First-principles data

Formula	Case	Theory	Remark	Result
AlN(0001) with 3/4 ML of F (1 ML = one per top-layer Al atom)	surface Al atom (bonded to 3 N, and to Cl of the adsorbate; 1.7 Å below the adsorbate-free surface's top heavy atom) beside reacted AlMe2Cl (split into C2H6Al (on Al and F) and Cl (on Al)), coverage 1.00 × 10¹⁴ cm⁻²	r²SCAN ΔSCF on r²SCAN+rVV10 geometries	its lab check passed, but had no case like this; the slab has an unscreened polarization field; the slab's own field lowers the top's lines by roughly 0.55 eV against the substrate's; its calibration, in a metal, may not carry over; other products may be lower	core-level Al 2p3/2 binding energy (from the vacuum level of the adsorbate-free surface, calibrated to one measured line) 79.92 eV
cyclo[C(CH2CH3)(SiCl3)CHCHCHCH] adsorbed on Ni/Si-terminated NiSi(111)	-	detailed balance with unit sticking on r²SCAN+rVV10//rev-vdW-DF2	the same calculation in rev-vdW-DF2 missed its lab check on binding energies	log10 of the desorption rate constant in s⁻¹ (200 °C) -1.7; log10 of the desorption rate constant in s⁻¹ (300 °C) 2.1; log10 of the desorption rate constant in s⁻¹ (400 °C) 4.7
a-SiO2 slab with 4.1 surface OH per nm²	reaction Ru(PhEt)(Et-chd) → Ru(PhEt)* + Et-chd (Ru(PhEt)(Et-chd) = (1-ethyl-1,4-cyclohexadiene)(ethylbenzene)ruthenium) at a full inhibitor layer of trimethoxy(propyl)silane (bound by Si(nPr)(OMe)3 + H* → SiC5H13O2* + CH4O; 2.8 per nm²), 1.45 nm² of surface per supercell	r²SCAN+rVV10	not checked against measurements; from a constrained structure, not a true saddle; one patch of a glass that a learned potential made; the slab has a lower form	transition-state energy (relative to the separated reactants) 5.40 eV; shift of the transition-state energy by the inhibitor (inhibited less uninhibited surface, each at its best site) 5.09 eV
silicon-rich hydrogenated amorphous silicon nitride (SiN:H) with 13% H (modelled as Si52N56H16)	reaction Si-N + NH3 → Si-NH2 + H-N of one molecule with one Si-N bond, at one 1.75 Å bond picked as typical, with the attacked Si bonded to 4 N, and the leaving N to 3 Si at angles of 118° and 127° to the bond	PBE0-D3(BJ) on r²SCAN+rVV10 geometries	the glass is a bond-switching model; the attacked bond doesn't fully break; a higher saddle may lie on the way	computed gap of the cell at Γ (at the transition state) 4.04 eV
perovskite CaTiO3 with 2 Al for Ti and 1 O vacancy in 8 formula units	lowest arrangement found, stress-free, space group P1, pseudocubic axes a ≤ b ≤ c	PBEsol	not checked against measurements	lattice constant a 3.764 Å; lattice constant b 3.776 Å; lattice constant c 3.808 Å; volume per formula unit 54.12 Å³; mean bond angle at the anions that join octahedra 155.2 degrees; largest deviation of a cell angle from 90° 0.7 degrees
melt-quenched amorphous InGaZnO4 (quench rate 3 K/ps)	O atom (bonded to 2 Ga and 2 Zn; 3.44 Å from the defect) at an O vacancy holding one H (charge -1; as H on metal; the missing O was bonded to 2 In and 1 Ga; nearest metals Ga at 1.5 Å, In at 1.8 Å, In at 2.3 Å, Zn at 3.1 Å and Zn at 3.2 Å)	r2SCAN	not checked against measurements; a learned potential made the glass; it may ionize in a larger cell; metals trap two of the electrons, and in HSE06 such forms are almost never as stable as charge +1; without the cell's charged background, about 0.2 eV higher per unit of positive charge; with the core hole its sign may differ	initial-state O 1s binding-energy shift (relative to its element's mean in the defect-free film) 0.51 eV; initial-state O 1s binding-energy shift (relative to the same atom without the defect) -0.08 eV
Mn–In pair (neutral atoms, isolated)	energy: CM frame, scattering: classical, potential: repulsive part, state: lowest found	scalar-relativistic CCSD(T)	not checked against measurements; less sure, as one determinant describes the pair poorly	momentum-transfer cross section (at 100 eV) 4.49 Å²; momentum-transfer cross section (at 300 eV) 2.70 Å²; momentum-transfer cross section (at 1000 eV) 1.43 Å²; momentum-transfer cross section (at 3000 eV) 0.762 Å²
amorphous HfO2 with 6.7 OH per nm²	reaction [C4H9S]* + Hf(MeCp)2Me2 → Me* + [C4H9S]Hf(MeCp)2Me (Hf(MeCp)2Me2 = dimethylbis(methylcyclopentadienyl)hafnium) at a full inhibitor layer of butanethiol (bound by BuSH + OH* → C4H9S* + H2O; 3.3 per nm²), less one molecule per cell,, 1.19 nm² cell	r²SCAN+rVV10	one patch of a glass that a learned potential made	reacting Hf-S distance at the transition state (shorter of two) 2.90 Å; reacting Hf-S distance at the transition state (longer of two) 3.02 Å; reacting C-Hf distance at the transition state (shorter of two) 2.51 Å; reacting C-Hf distance at the transition state (longer of two) 2.56 Å
PF* ⟶ F* + P* at the Si-terminated RhSi(011) surface (MnP structure, lattice constants b < a < c)	-	harmonic transition-state theory on r²SCAN+rVV10//rev-vdW-DF2	the same calculation in rev-vdW-DF2 missed its lab check on barriers	log10 of the forward rate constant in s⁻¹ (200 °C) 7.5; log10 of the forward rate constant in s⁻¹ (300 °C) 8.4; log10 of the forward rate constant in s⁻¹ (400 °C) 9.0; log10 of the backward rate constant in s⁻¹ (300 °C, per site at unit coverages) -4.2
Zn-doped Σ3 (111)[1-10] symmetric tilt grain boundary in bcc Mo	A = 0.69 nm² per solute	r2SCAN	not checked against measurements	free-surface segregation energy from a substitutional site in bulk Mo (negative if bound) (solute left where the cleavage finds it) -1.28 eV
solid Ti(hmds)(C5H5)Cl2	molecular crystal, space group P-1, Z = 2 in the primitive cell	rev-vdW-DF2	-	mean Ti-Cl bond length 2.283 Å; mean Ti-N bond length 1.895 Å; mean Ti-C bond length 2.393 Å; shortest intermolecular C-C contact 3.22 Å; shortest intermolecular Cl-H contact 2.80 Å; shortest intermolecular H-H contact 2.23 Å
gaseous CHF2O	name: difluoromethoxy radical	B2GP-PLYP-D3(BJ)//ωB97X-D3(BJ)	-	adiabatic electron affinity 3.75 eV
one Cd atom on free-standing monolayer 1H-WSe2 with one Se vacancy in the upper face	where it lands from below	r²SCAN+rVV10	-	Bader charge of Cd 0.06 e; Hirshfeld moment of Cd 0.00 μB; net spin moment 0 μB; shortest Cd-Se distance 3.54 Å
amorphous oxide with a metal composition of In:Ga:Zn = 1:3:2	Zn atom (neighbours O at 1.89, 1.92 and 2.09 Å; nearest metal Ga at 2.92 Å; 2.3 Å from the defect) at an O vacancy (charge +1; the missing O was bonded to 2 In and 2 Zn; nearest metals In at 1.9 Å, In at 2.3 Å, Zn at 2.3 Å, Zn at 2.4 Å and Zn at 3.4 Å)	LAK on r²SCAN geometries	not checked against measurements; a learned potential made the glass; the isotropic part lacks core polarization; this form is never the stable one in HSE06	isotropic ⁶⁷Zn hyperfine coupling 62.8 MHz; principal ⁶⁷Zn hyperfine value (smallest in size) 58.0 MHz; principal ⁶⁷Zn hyperfine value (middle in size) 60.5 MHz; principal ⁶⁷Zn hyperfine value (largest in size) 70.1 MHz
SnS-structured monolayer GeSe	at +4% strain along the armchair axis with the other axis held, in a form with the cell's two metals shifted opposite ways, on the polar form's lattice	r²SCAN+rVV10	not checked against measurements	energy relative to the polar form 233.34 meV per 4-atom cell
amorphous Ga-Zn mixed oxide with a molar Ga-to-Zn ratio of 1:2	Zn atom (neighbours O at 1.85, 1.94 and 2.09 Å; H at 1.83 Å; nearest metal Zn at 2.69 Å; 1.83 Å from the defect) at an O vacancy holding two H (charge +2; as one H on metal and a hydroxyl; the missing O was bonded to 1 Ga and 3 Zn; nearest metals Ga at 1.9 Å, Zn at 1.9 Å, Zn at 2.1 Å, Zn at 2.8 Å and Zn at 3.3 Å)	HSE06 on r²SCAN geometries	such values missed their lab check; a learned potential made the glass	quadrupole coupling C_Q of ⁶⁷Zn -37.2 MHz; field-gradient asymmetry η 0.36